With transition-state theory on HSE06-D3(BJ)//r2SCAN+rVV10, we obtain for the reaction GeH3SiH3(g) → GeH2SiH3* + H* (dissociative adsorption) at two bonded surface atoms (bare Si and bare Si) on otherwise H-covered Si(110) (1.25 nm² cell) (remark: r2SCAN+rVV10 missed its lab check on barriers) a decadic logarithm of the unimolecular rate constant (s⁻¹) for reaction of the adsorbed complex at 800 °C of 10.8 and a decadic logarithm of the unimolecular rate constant (s⁻¹) for reaction of the adsorbed complex at 1000 °C of 11.1.
Calculations on the reaction H* + H* → H2(g) (recombinative desorption) at the two atoms of one dimer (Ge-H and Ge-H) on H-covered Si(001)-2×1, with its top three layers of Ge (surface supercell of 2.36 nm²) with transition-state theory on HSE06-D3(BJ)//r2SCAN+rVV10 with a ωB97M-V cluster correction (remark: r2SCAN+rVV10 missed its lab check on barriers; a higher saddle may lie on the way; other bonds change too; the surface rearranged as it relaxed) yield a common logarithm of the reaction rate constant over the barrier (s⁻¹) at T = 400 °C of -4.6, a common logarithm of the reaction rate constant over the barrier (s⁻¹) at T = 600 °C of -0.4, a common logarithm of the reaction rate constant over the barrier (s⁻¹) at T = 800 °C of 2.3 and a common logarithm of the reaction rate constant over the barrier (s⁻¹) at T = 1000 °C of 4.1.
Calculations on the reaction O-H* + SiHMe(OEt)2 → O-SiHMe(OEt)* + EtOH (first ligand exchange) on OH-terminated amorphous SiO2 (4.1 OH/nm²) (surface supercell of 1.45 nm²) with transition-state theory on rev-vdW-DF2//r2SCAN+rVV10 (remark: r2SCAN+rVV10 missed its lab check on barriers; one patch of a glass that a learned potential made) yield a log k (base 10, s⁻¹) referenced to the adsorbed state, T = 100 °C of -1.9, a log k (base 10, s⁻¹) referenced to the adsorbed state, T = 200 °C of 1.2, a log k (base 10, s⁻¹) referenced to the adsorbed state, T = 300 °C of 3.2 and a log k (base 10, s⁻¹) referenced to the adsorbed state, T = 400 °C of 4.6.